Simulation summary

HfO2 (Pca21), +3.6% shear strain between [100] and [010] | hybrid DFT (HSE06) | calculated smallest direct gap 6.238 eV; vs experiment: unstrained HfO2 (phase not stated): smallest direct gap 5.9 eV